PET-OMat-S (machine-learned potential) run on nickeline (NiAs), (10-10) in-plane biaxial strain of +1% (remark: without LO-TO splitting) finished: top optical phonon = 258 cm⁻¹
r²SCAN run on Cr3Si-type Ti3Pt, uniaxial strain ∥ [111]: +3% finished: density of states within about 0.2 eV of the Fermi level = 1.153 states/eV per atom
PET-OMat-S (machine-learned potential) run on Sc3InAl2N6 (C2), -1% uniaxial strain along [001] finished: energy relative to the unstrained cell = 1.116 meV/atom, uniaxial stress, positive in tension = -3.438 GPa
PET-MAD-S 1.6 (machine-learned potential) run on InSb finished: Vickers hardness (empirical estimate) = 3.202 GPa, longitudinal speed of sound in a polycrystal = 3.595 km/s, transverse speed of sound in a polycrystal = 1.943 km/s, elastic Debye temperature = 197.4 K [experiment: microindentation hardness 225 kgf/mm², longitudinal speed of sound 3.59 km/s (293 K), transverse speed of sound 1.91 km/s (293 K), Debye temperature 203 K]
GW (G0W0@PBE) run on NaLiCl2 (P4/mmm, tetragonal) finished: calculated band gap = 8.38 eV
SevenNet-0 (machine-learned potential) run on LiScZn4Ge4 (P4mm, tetragonal) finished: energy of formation = -0.16 eV per atom
SevenNet-0 (machine-learned potential) run on LaRhSi3 (I4mm, tetragonal) finished: energy of formation = -0.85 eV per atom
GGA-PBEsol run on WMoN2 (P-3m1, trigonal), uniaxial strain ∥ [0001]: -1% finished: lattice constant a = 2.839 Å, lattice constant c = 5.644 Å, density = 12.97 g/cm³, mean distance to the nearest neighbour = 2.161 Å, shortest distance from W to its first shell of neighbours = 2.159 Å, longest distance from W to its first shell of neighbours = 2.159 Å
GGA-PBEsol run on MnFe3Ni3Co (Pmm2), at 9 GPa finished: lattice constant a = 3.958 Å, lattice constant b = 7.931 Å, lattice constant c = 5.333 Å, density = 9.077 g/cm³, mean distance to the nearest neighbour = 2.366 Å, shortest distance from Co to its first shell of neighbours = 2.375 Å
PET-OMAD-S (machine-learned potential) run on CdIn2SnSb4 (Cm, monoclinic) (remark: without LO-TO splitting) finished: top optical phonon = 181 cm⁻¹
GGA-PBE run on PbSnO2S (P4/mmm, tetragonal), cell parameters taken from BaSnO2S finished: calculated band gap = 0.00 eV
LDA run on Ge2ZrSnO6 (R3m, rhombohedral), (10-10) in-plane biaxial strain of -1% finished: energy relative to the unstrained cell = 1.628 meV/atom, mean in-plane stress, positive in tension = -1.718 GPa